Computed values

LAK on r2SCAN geometries predicts that an O atom (bonded to 2 Ga and 1 Zn; 3.01 Å from the defect) at interstitial H (charge -1; as a hydroxyl; nearest metals Zn at 2.2 Å, Ga at 2.2 Å, In at 2.7 Å, Zn at 2.8 Å and Ga at 3.1 Å) in amorphous In-Ga-Zn-O (In:Ga:Zn = 1:2:1) (remark: such values missed their lab check; a learned potential made the glass; metals trap two of the electrons, and in HSE06 such forms are almost never as stable as charge +1) has a NQCC C_Q for ¹⁷O of 3.01 MHz.
PBEsol on HSE06 geometries predicts that an O vacancy with added 2 H (charge +2; 1.1 Å into the amorphous SiO2 from the interface; nearest its centre are H at 1.3 Å, In at 1.4 Å and O at 1.6 Å) in a stack of amorphous SiO2 on amorphous InGaZnO4 (model 2) (remark: atoms' shifts narrowly missed their lab check; one small model of the interface) has an initial-state O 1s BE with the defect minus that without it, for one atom 3.7 Å from the defect center of 1.40 eV, an initial-state O 1s BE with the defect minus that without it, for one atom 3.8 Å from the defect center of 0.93 eV, an initial-state O 1s BE with the defect minus that without it, for one atom 3.9 Å from the defect center of 0.79 eV, an initial-state Zn 2p BE with the defect minus that without it, for one atom 4.3 Å from the defect center of 0.66 eV, an initial-state In 3d BE with the defect minus that without it, for one atom 4.3 Å from the defect center of 0.84 eV and an initial-state In 3d BE with the defect minus that without it, for one atom 4.6 Å from the defect center of 0.90 eV.
r2SCAN ΔSCF gives the Li_i–Sn_Hf center in baddeleyite-type HfO2 (charge -1, atom: O with 1 Li at 1.93 Å and 3 Hf at 2.14 to 2.25 Å, 1.9 Å from the defect) (remark: such values missed their lab check) a ΔEB(O 1s) relative to the same site in the perfect lattice of -0.74 eV, an O 1s BE shift referenced to the mean over O sites in the pristine host of -0.50 eV, an initial-state term of ΔEB(O 1s) (defective minus perfect crystal, same site) of -0.61 eV and a screening contribution to the O 1s binding-energy shift with respect to the corresponding site in the pristine crystal of -0.13 eV.
rev-vdW-DF2//r2SCAN+rVV10 predicts that the etch step *AlF2 + *O + HF(g) + HF(g) → *AlF2-F + *O-H + HF(g) (HF splitting its H-F bond over AlF2 and O, with a second HF as the proton's relay) on fluorine-terminated α-phase Al2O3(0001), terminal F 5.1 nm⁻², bridging F 5.1 nm⁻² (1.37 nm² cell) (remark: not checked against measurements; a barrierless path may exist; a better way to the gas may need less; a higher saddle may lie on the way; other bonds change too; the molecule first splits at other atoms; the saddle covers only a later part of the step) has an overall barrier height (greatest energy of any state above any preceding one, desorption steps included) of 1.11 eV.
ωB97M-V//ωB97X-D3(BJ) predicts that the gas-phase abstraction W((CH3)3CN)2(N(CH3)2)2 + OH → W((CH3)3CN)2(CH3NCH2)(N(CH3)2) + H2O (remark: this method missed its lab check on transition metals' reaction enthalpies) has a H(products) − H(reactants) at 298 K of -115.3 kJ mol⁻¹, a reaction Gibbs free energy (T = 100 °C, p = 1 bar) of -124.3 kJ mol⁻¹, a reaction Gibbs free energy (T = 200 °C, p = 1 bar) of -126.7 kJ mol⁻¹, a reaction Gibbs free energy (T = 300 °C, p = 1 bar) of -129.3 kJ mol⁻¹ and a reaction Gibbs free energy (T = 400 °C, p = 1 bar) of -131.9 kJ mol⁻¹.
r²SCAN gives an O atom (bonded to 2 Ga and 2 Zn at 1.88 to 2.30 Å) in amorphous gallium zinc oxide with an atomic Ga:Zn ratio of 1:1 (defect-free, quenched sample 4) (remark: such values missed their lab check; a learned potential made the glass) a NQCC C_Q for ¹⁷O of -2.81 MHz and a η (EFG) of 0.41.
HSE06 + a hydrogenic model with r2SCAN's band mass gives a Li_Cd center in zinc-blende CdTe (remark: spin-orbit coupling matters here, and is left out; not checked against measurements) a (0/−) level relative to the valence band maximum of 0.07 eV and a (0/−) level's depth below the conduction band minimum of 1.50 eV. Experimentally, CdTe (F-43m) has a defect level above the valence band of 57.8 meV, or 0.0578 eV (for Li, substitutional acceptor, photoluminescence) and a defect level above the valence band of 58 meV, or 0.058 eV (for Li, shallow acceptor, Cd site).
ωB97X-D3(BJ) predicts that the saddle point for the gas-phase BCl2CH2CH3 + Zn(C2H5)2 → BCl(CH2CH3)2 + Zn(C2H5)Cl ligand-exchange reaction (singlet path) has a bond-forming Zn···Cl distance of 2.74 Å and a Mayer bond index for the forming Zn-Cl bond of 0.15.
optB86b-vdW on r2SCAN geometries gives interstitial Rh in MoP (P-6m2) (remark: not checked against measurements) a solution energy of Rh relative to bulk Rh of 4.55 eV.
RPBE//rev-vdW-DF2 gives the reaction Al(dmap)I* → AlI* + dmap* on Al/Cu-terminated θ-CuAl2(101) (dmap: 1-dimethylamino-2-propoxide) a reaction barrier measured from the adsorbed reactant of 1.22 eV.
harmonic transition-state theory on optB88-vdW//rev-vdW-DF2 gives the reaction SiCl2OH* → SiCl2* + OH* on Si-terminated Mo5Si3(110) (remark: the same calculation in rev-vdW-DF2 missed its lab check on barriers) a log10 of the forward rate constant in s⁻¹ at 200 °C of 7.0, a log10 of the forward rate constant in s⁻¹ at 300 °C of 8.1, a log10 of the forward rate constant in s⁻¹ at 400 °C of 8.8 and a log10 of the backward rate constant in site⁻¹ s⁻¹ at 300 °C and unit coverages of 8.3.
optB88-vdW//rev-vdW-DF2 gives the reaction SiH2I2* → SiH2I* + I* on Si-terminated PtSi(011) (axes b < a < c) precovered with 17.7 Pt per nm² (1.58 nm² cell) (remark: the same calculation in rev-vdW-DF2 missed its lab check on clean surfaces' barriers; an adsorbed state may be short-lived; it may split as it lands; the saddle is mainly another motion than the bond's breaking; further bonds break past the saddle) a reaction barrier measured from the adsorbed reactant of 0.17 eV.
RPBE//rev-vdW-DF2 predicts that the reaction CH3O* + NH3* → CH3OH* + NH2* on Hf/N-terminated HfN(100) (remark: not checked against measurements) has a ΔE of reaction with adsorbates at infinite separation of 1.13 eV.
PBEsol on rescaled r2SCAN geometries predicts that (100) cleavage through a layer of substitutional Si on Ge sites in Ge (Fd-3m) (1.55 Si per nm² or 1 per 4 primitive cells of the plane, neutral cell, cut between atomic planes 1.42 Å apart) (remark: not checked against measurements; may be of another magnetic state) has a change in unrelaxed cleavage energy per Si atom with respect to the pristine crystal of 0.48 eV, a rigid-block cohesive strength estimated at the separation of maximum traction in r2SCAN of 21.8 GPa and a relative change in cohesive strength vs. the pure crystal (estimated at the r2SCAN peak-stress separation) of 4.7 %.
ωB97M(2) with measured sublimation enthalpies and rev-vdW-DF2's formation energy of the solid gives the reaction MoI4(g) + 2 SiH4(g) → MoSi2(s) + 4 H2(g) + 2 I2(g) (remark: the same calculation in ωB97M-V missed its lab check) a heat of reaction at 298 K (ΔH) of -1.04 eV.
r2SCAN+rVV10 gives the reaction O-H* + SnBr4 → O-SnBr3* + HBr (first ligand exchange) on OH-terminated amorphous InGaZnO4 (6.9 OH nm⁻²) (1.16 nm² cell) (remark: one patch of a glass that a learned potential made; other bonds change too) a position of the slab's highest filled level on the vacuum scale following the reaction and release of any volatile product of -6.83 eV, an E_LUMO of the reacted slab vs. vacuum (any gas-phase product removed) of -5.09 eV and a net change over the step in the simulation cell's out-of-plane dipole (positive outwards, initial surface to final surface, any gas-phase product removed) of -0.74 e Å.
rev-vdW-DF2 predicts that the reaction Ta(CH3)3Cl2* → Ta(CH3)2Cl2* + CH3* on Al-terminated Al3Ta(110) precovered with 17.9 Ta per nm² (1.4 nm² cell) (remark: DFT didn't follow the whole path; further bonds break past the saddle) has a dTS(Ta-C), breaking bond of 3.06 Å, an imaginary frequency of the transition state (magnitude, rigid slab) of 50 cm^-1, a total net Bader charge of the adsorbed species in the TS geometry of -1.89 e and a ZPVE correction to the forward barrier height of -0.01 eV.
TASK on r2SCAN geometries gives cubic BN (F-43m) doped with O on 6.25% of the N sites (5.3×10²¹ cm⁻³) (periodic array of neutral dopants, at the undoped r2SCAN lattice, no spin-orbit coupling) (remark: the same calculation in HSE06 missed its lab check) an optical mass m_opt of the unperturbed host bands filled to the same electron concentration of 0.456 mₑ and a bare plasma energy for the same number of electrons in the rigid bands of the undoped host of 4.01 eV.
DD-PBE0 on HSE06 geometries gives Al on B's site next to Be on B's site in h-BN (P63/mmc) (at the measured lattice, charge 0, spin 1/2, about C1 symmetry, nucleus: N with 1 B at 1.41 Å, 1 Be at 1.59 Å and 1 Al at 1.79 Å, with the most spin) a ¹⁴N isotropic hyperfine coupling constant of 20.2 MHz, an axial part b of the ¹⁴N hyperfine interaction (A∥ = a_iso + 2b) of 35.5 MHz, a ¹⁴N nuclear quadrupole coupling constant of 5.35 MHz and an integrated spin magnetization in the atom's Voronoi volume of 0.714 electrons.
ωB97M-V with measured sublimation enthalpies predicts that the reaction Ni(iPr-dad)2(g) + 24 N2O(g) → Ni(s) + 12 CO2(g) + 4 HCN(g) + 14 H2(g) + 24 N2(g) (iPr-dad: 1,4-diisopropyl-1,4-diazabutadiene) (remark: this method missed its lab check) has a heat of reaction at 298 K (ΔH) of -64.25 eV.
r²SCAN gives interstitial Ca in CuAu-I ordered InGaAs2 (P-4m2) (an ordered alloy, in the lowest form on its migration path) (remark: a rival form or path lies close; not checked against measurements) a lowest of the three principal elastic dipole components, charge +2, Fermi level pinned to the VBM (positive = lattice dilation) of 7.4 eV, a middle principal elastic dipole moment at charge +2, Fermi level at VBM (sign convention: positive expands the crystal) of 11.9 eV and a most positive principal value of the elastic dipole tensor for charge state +2, Fermi level pinned at the VBM (positive for an expansive defect) of 13.7 eV.
DD-RSH-CAM predicts that a Ge_Al center in ordered AlSb0.125As0.875 (F-43m) (an ordered alloy, on the 16e site with 3 As + 1 Sb neighbours at a mean 2.49 Å) (remark: a further charge may be stable; this method missed its lab check) has an upper limit of the stable charge-state range of 1 e and a lowest stable charge state of 0.00 e.
r2SCAN on HSE06 geometries predicts that Ge on Y's site next to a vacancy of O in cubic Y2O3 (Ia-3) (charge 0, spin 1/2, on the Y site with 6 O at a mean 2.28 Å, about C1 symmetry, nucleus: Y with 5 O at 2.17 to 2.31 Å, 3.71 Å from the atom with the most spin) (remark: this charge is never the stable one) has an integrated spin magnetization in the atom's Voronoi volume of 0.090 electrons.
r2SCAN on HSE06 geometries gives the Ta_Zr–Si_Zr center in monoclinic ZrO2 (P2_1/c) (charge 0, spin 1/2, about C1 symmetry, nucleus: O with 1 Si at 1.66 Å and 2 Zr at 2.14 to 2.20 Å, 1.66 Å from the atom with the most spin) (remark: this charge is never the stable one) a ¹⁷O quadrupole coupling constant of -3.17 MHz and an integrated spin magnetization in the atom's Voronoi volume of 0.052 electrons.